Computed values

A (11-20) slab of Zn<sub>4</sub>S<sub>3</sub>Te in R3m, No. 160 (film thickness 5.9 Å) was studied in HSE12s+SOC, where its computed minimum direct band gap equals 2.901 eV.
Ag8In in I4/mmm was studied in SevenNet-0 (machine-learned potential), where its enthalpy of formation equals -0.02 eV per atom.
The (11-20) surface of NiTeS2 in R-3m (3.4 Å film) was studied in r2SCAN meta-GGA, where its average distance from each atom to its closest neighbor equals 2.272 Å, its z<sub>max</sub> − z<sub>min</sub> of the slab's atomic positions equals 1.821 Å and its shortest interatomic distance d<sub>min</sub> equals 2.144 Å.
Within mBEEF, Ti<sub>2</sub>NbTa<sub>2</sub>C<sub>5</sub> in R-3m, No. 166 is found to have a density of states within about 0.4 eV of the Fermi energy of 0.286 states/eV per atom.
Within SG4, the point defect Te<sub>Zn</sub> in chalcopyrite zinc tin phosphide in I-42d, No. 122 (Te doping level: 10%) is found to have a computed maximum gap around the Fermi energy of 0.475 eV and a computed highest occupied to lowest unoccupied eigenvalue gap of 0.475 eV. When undoped ZnSnP2 (chalcopyrite, I-42d) is measured, the band gap is 1.45 eV.
Substitutional vanadium on the Nb site in YNbN<sub>2</sub> in P6<sub>3</sub>/mmc, No. 194 (1 out of 8) was studied in HSE06 hybrid DFT (remark: doubtful: it includes the strain energy of another functional's geometry), where its ΔE<sub>sub</sub> equals 1.26 eV.
A (100) slab of In<sub>5</sub>P<sub>2</sub>AsSb<sub>2</sub> in Imm2, No. 44 (film thickness 6.5 Å) was studied in PET-OMat-S (machine-learned potential), where its surface energy equals 0.44 J/m2.
The point defect Ga<sub>Mg</sub> in trirutile-type MgBi<sub>2</sub>O<sub>6</sub> (1 out of 4) was studied in r²SCAN+rVV10, where its computed highest occupied to lowest unoccupied eigenvalue gap equals 0.000 eV.